Q: What does DFT-HSE06 give for Ca on Al's site next to interstitial H in alpha-Al2O3 (R-3c) (charge +1, spin 1/2, about C1 symmetry, nucleus: O with 3 Al at 1.85 to 1.94 Å, 1 Ca at 2.08 Å and 1 O at 2.10 Å, 2.1 Å from the atom with the most spin)?
A: The net p spin on the atom (in its PAW sphere) is 0.325 electrons.

Q: What does DFT-r2SCAN give for interstitial C in Ta5N6 (P63/mcm) (most stable site, C takes a site of N and pushes that atom out, C next to 1 N, host N displaced off the lattice sites) (remark: the real crystal is probably full of vacancies, unlike this ideal one)?
A: The vibrational energy ħω of C in the fixed host (lowest of three modes) is 71 meV, the vibrational energy ħω of C in the fixed host (middle of three modes) is 83 meV and the vibrational energy ħω of C in the fixed host (highest of three modes) is 125 meV.

Q: What does DFT-PBEsol give for a 6-atom Mn cluster on bare Ta-terminated θ-TaN(0001) (prior to any reaction with the substrate) (remark: the same calculation in r2SCAN+rVV10 missed its lab check; a larger cell may hold a lower, longer shape; the program warned about an electronic state; its magnetic state differs between methods)?
A: The energy of the heaped or upright form less the flat-lying form is 1.13 eV.

Q: What does r2SCAN+rVV10//rev-vdW-DF2 give for CH3NHCCH adsorbed on Al/Cu-terminated θ-CuAl2 (101) slab (remark: the same calculation in rev-vdW-DF2 missed its lab check on binding energies)?
A: The harmonic free energy of adsorption at 10 Pa (200 °C) is -1.44 eV, the harmonic free energy of adsorption at 10 Pa (300 °C) is -1.15 eV and the harmonic free energy of adsorption at 10 Pa (400 °C) is -0.86 eV.